adsorbed HF on 4H-SiC(000-1):H with every surface C site bearing one H, molecular adsorption, coverage 1.02 nm⁻² / RPA+rSE@PBEsol//r2SCAN+rVV10 (remark: not checked against measurements) / electronic adsorption energy ΔE_ads, exothermic negative: -0.17 eV